{"formula": "Ta-terminated (0001) face of θ-TaN", "case": "ordered monolayer of the thiol C18H38S (R-SH → RS* + ½ H2, R = octadecyl), 5.38 molecules per nm², 2 per cell", "xc": "BEEF-vdW on rev-vdW-DF2 geometries", "remark": "not checked against measurements; the uncoated surface has a lower, rebuilt form", "reaction energy per molecule (from the uncoated surface and the gas, negative if favourable) [eV]": -3.30}
{"formula": "adsorbate-free Cu(100) surface", "case": "ordered monolayer of the carboxylic acid C12H25NO2 (R-COOH → RCOO* + ½ H2, R = 11-aminoundecyl), 3.94 molecules per nm², 1 per cell", "xc": "rev-vdW-DF2", "remark": "not checked against measurements", "reaction energy per molecule (from the uncoated surface and the gas, negative if favourable) [eV]": -1.88, "reaction energy per area (from the uncoated surface and the gas, negative if favourable) [eV/nm²]": -7.4, "work function of the uncoated surface [eV]": 4.82}
{"formula": "clean rutile TiO2 (110) surface", "case": "ordered monolayer of the thiol C2H6S (R-SH → RS* + H*, R = ethyl, H* on a surface anion), 3.49 molecules per nm², 2 per cell", "xc": "rev-vdW-DF2", "remark": "not checked against measurements; sensitive to the slab's thickness; protons moved, so the layer isn't quite the equation's product", "reaction energy per molecule (from the uncoated surface and the gas, negative if favourable) [eV]": -1.02, "reaction energy per area (from the uncoated surface and the gas, negative if favourable) [eV/nm²]": -3.6}
{"formula": "bare GaN(10-10) surface", "case": "ordered monolayer of the alcohol C18H38O (R-OH → RO* + H*, R = octadecyl, H* on a surface anion), 2.43 molecules per nm², 2 per cell", "xc": "rev-vdW-DF2", "remark": "not checked against measurements", "reaction energy per molecule (from the uncoated surface and the gas, negative if favourable) [eV]": -3.75, "reaction energy per area (from the uncoated surface and the gas, negative if favourable) [eV/nm²]": -9.1}
{"formula": "adsorbate-free Nb(110) surface", "case": "ordered monolayer of the thiol C18H38S (R-SH → RS* + ½ H2, R = octadecyl), 3.72 molecules per nm², 2 per cell", "xc": "r2SCAN+rVV10 on rev-vdW-DF2 geometries", "remark": "not checked against measurements", "reaction energy per molecule (from the uncoated surface and the gas, negative if favourable) [eV]": -4.40, "work function of the uncoated surface [eV]": 4.68}
{"formula": "adsorbate-free Pd(111) surface", "case": "ordered monolayer of the amine C12H27N (R-NH2 → RNH2*, R = dodecyl), 3.81 molecules per nm², 1 per cell", "xc": "optB88-vdW on rev-vdW-DF2 geometries", "remark": "not checked against measurements; r2SCAN+rVV10's magnetism here may be an artefact", "reaction energy per molecule (from the uncoated surface and the gas, negative if favourable) [eV]": -2.34}
{"formula": "bare wurtzite ZnO(10-10)", "case": "ordered monolayer of the carboxylic acid C11H5F17O2 (R-COOH → RCOO* + H*, R = 1H,1H,2H,2H-perfluorodecyl, H* on a surface anion), 2.39 molecules per nm², 2 per cell", "xc": "rev-vdW-DF2", "remark": "not checked against measurements", "reaction energy per molecule (from the uncoated surface and the gas, negative if favourable) [eV]": -3.01, "reaction energy per area (from the uncoated surface and the gas, negative if favourable) [eV/nm²]": -7.2}
{"formula": "clean rutile SnO2 (110) surface", "case": "ordered monolayer of the sulfonic acid C12H26O3S (R-SO3H → RSO3* + H*, R = dodecyl, H* on a surface anion), 2.33 molecules per nm², 1 per cell", "xc": "BEEF-vdW on rev-vdW-DF2 geometries", "remark": "not checked against measurements; sensitive to the slab's thickness", "reaction energy per molecule (from the uncoated surface and the gas, negative if favourable) [eV]": -3.36}
{"formula": "adsorbate-free Al(111) surface", "case": "ordered monolayer of the thiol C11H25NS (R-SH → RS* + ½ H2, R = 11-aminoundecyl), 3.63 molecules per nm², 1 per cell", "xc": "r2SCAN+rVV10 on rev-vdW-DF2 geometries", "remark": "not checked against measurements; a thicker slab binds a little more weakly", "reaction energy per molecule (from the uncoated surface and the gas, negative if favourable) [eV]": -2.17}
{"formula": "adsorbate-free Ti(0001) surface", "case": "ordered monolayer of the thiol C18H38S (R-SH → RS* + ½ H2, R = octadecyl), 5.39 molecules per nm², 2 per cell", "xc": "rev-vdW-DF2", "remark": "not checked against measurements; r2SCAN+rVV10's magnetism here may be an artefact; without spin, though the layer may be magnetic", "reaction energy per molecule (from the uncoated surface and the gas, negative if favourable) [eV]": -4.25, "reaction energy per area (from the uncoated surface and the gas, negative if favourable) [eV/nm²]": -22.9}
{"formula": "adsorbate-free Re(0001) surface", "case": "ordered monolayer of the phosphonic acid C6H7O3P (R-PO(OH)2 → RPO3H* + ½ H2, R = phenyl), 3.81 molecules per nm², 2 per cell", "xc": "r2SCAN+rVV10 on rev-vdW-DF2 geometries", "remark": "not checked against measurements", "reaction energy per molecule (from the uncoated surface and the gas, negative if favourable) [eV]": -2.85, "work function of the uncoated surface [eV]": 5.18}
{"formula": "bare CoSi2(111), ending in a Si-Co-Si trilayer", "case": "ordered monolayer of the amine C4H11N (R-NH2 → RNH2*, R = butyl), 4.1 molecules per nm², 2 per cell", "xc": "BEEF-vdW on rev-vdW-DF2 geometries", "remark": "not checked against measurements; not every molecule is bonded to the surface", "reaction energy per molecule (from the uncoated surface and the gas, negative if favourable) [eV]": -0.81}
{"formula": "bare AlN(10-10) surface", "case": "ordered monolayer of the phosphonic acid C6H7O3P (R-PO(OH)2 → RPO3H* + H*, R = phenyl, H* on a surface anion), 4.32 molecules per nm², 2 per cell", "xc": "optB88-vdW on rev-vdW-DF2 geometries", "remark": "not checked against measurements; protons moved, so the layer isn't quite the equation's product; the molecules pull a cation off the surface, and may etch it", "reaction energy per molecule (from the uncoated surface and the gas, negative if favourable) [eV]": -6.23}
{"formula": "bare W(110)", "case": "ordered monolayer of the thiol C11H25NS (R-SH → RS* + ½ H2, R = 11-aminoundecyl), 4.72 molecules per nm², 1 per cell", "xc": "BEEF-vdW on rev-vdW-DF2 geometries", "remark": "not checked against measurements", "reaction energy per molecule (from the uncoated surface and the gas, negative if favourable) [eV]": -2.80, "work function of the uncoated surface [eV]": 5.07}
{"formula": "adsorbate-free Ta(110) surface", "case": "ordered monolayer of the sulfonic acid C4H10O3S (R-SO3H → RSO3* + ½ H2, R = butyl), 3.72 molecules per nm², 2 per cell", "xc": "BEEF-vdW on rev-vdW-DF2 geometries", "remark": "not checked against measurements", "reaction energy per molecule (from the uncoated surface and the gas, negative if favourable) [eV]": -2.37, "work function of the uncoated surface [eV]": 5.01}
{"formula": "bare rutile GeO2(110)", "case": "ordered monolayer of the thiol C4H10S (R-SH → RS* + H*, R = butyl, H* on a surface anion), 2.8 molecules per nm², 1 per cell", "xc": "optB88-vdW on rev-vdW-DF2 geometries", "remark": "not checked against measurements; sensitive to the slab's thickness", "reaction energy per molecule (from the uncoated surface and the gas, negative if favourable) [eV]": -1.91}
{"formula": "adsorbate-free Au(111) surface", "case": "ordered monolayer of the carboxylic acid C12H25NO2 (R-COOH → RCOO* + ½ H2, R = 11-aminoundecyl), 5.49 molecules per nm², 2 per cell", "xc": "optB88-vdW on rev-vdW-DF2 geometries", "remark": "not checked against measurements; without the herringbone reconstruction", "reaction energy per molecule (from the uncoated surface and the gas, negative if favourable) [eV]": -1.30}
{"formula": "adsorbate-free Ni(111) surface", "case": "ordered monolayer of the thiol C11H25NS (R-SH → RS* + ½ H2, R = 11-aminoundecyl), 5.5 molecules per nm², 2 per cell", "xc": "BEEF-vdW on rev-vdW-DF2 geometries", "remark": "not checked against measurements", "reaction energy per molecule (from the uncoated surface and the gas, negative if favourable) [eV]": -1.93, "work function of the uncoated surface [eV]": 5.28}
{"formula": "adsorbate-free Rh(111) surface", "case": "ordered monolayer of the phosphonic acid C8H19O3P (R-PO(OH)2 → RPO3H* + ½ H2, R = octyl), 4.02 molecules per nm², 1 per cell", "xc": "r2SCAN+rVV10 on rev-vdW-DF2 geometries", "remark": "not checked against measurements", "reaction energy per molecule (from the uncoated surface and the gas, negative if favourable) [eV]": -2.38, "work function of the uncoated surface [eV]": 5.25}
{"formula": "bare RuAl(110) surface", "case": "ordered monolayer of the alcohol C18H38O (R-OH → RO* + ½ H2, R = octadecyl), 3.19 molecules per nm², 2 per cell", "xc": "r2SCAN+rVV10 on rev-vdW-DF2 geometries", "remark": "not checked against measurements; r2SCAN+rVV10's magnetism here may be an artefact", "reaction energy per molecule (from the uncoated surface and the gas, negative if favourable) [eV]": -2.51, "work function of the uncoated surface [eV]": 4.82}
{"formula": "adsorbate-free Ir(111) surface", "case": "ordered monolayer of the alcohol C8H18O (R-OH → RO* + ½ H2, R = octyl), 4.49 molecules per nm², 2 per cell", "xc": "optB88-vdW on rev-vdW-DF2 geometries", "remark": "not checked against measurements; a thicker slab probably binds a little more strongly", "reaction energy per molecule (from the uncoated surface and the gas, negative if favourable) [eV]": -0.88}
{"formula": "bare monoclinic ZrO2(-111) substrate", "case": "ordered monolayer of the thiol C6HF5S (R-SH → RS* + H*, R = pentafluorophenyl, H* on a surface anion), 3.38 molecules per nm², 3 per cell", "xc": "r2SCAN+rVV10 on rev-vdW-DF2 geometries", "remark": "not checked against measurements", "reaction energy per molecule (from the uncoated surface and the gas, negative if favourable) [eV]": -1.86}
{"formula": "adsorbate-free Pt(111) surface", "case": "ordered monolayer of the carboxylic acid C7H5F9O2 (R-COOH → RCOO* + ½ H2, R = 1H,1H,2H,2H-perfluorohexyl), 3 molecules per nm², 1 per cell", "xc": "BEEF-vdW on rev-vdW-DF2 geometries", "remark": "not checked against measurements", "reaction energy per molecule (from the uncoated surface and the gas, negative if favourable) [eV]": -0.41, "work function of the uncoated surface [eV]": 5.92}
{"formula": "bare RuO2(110) surface", "case": "ordered monolayer of the sulfonic acid C4H10O3S (R-SO3H → RSO3* + H*, R = butyl, H* on a surface anion), 3.4 molecules per nm², 2 per cell", "xc": "optB88-vdW on rev-vdW-DF2 geometries", "remark": "not checked against measurements; r2SCAN+rVV10's magnetism here may be an artefact; without spin, though the layer may be magnetic", "reaction energy per molecule (from the uncoated surface and the gas, negative if favourable) [eV]": -3.09}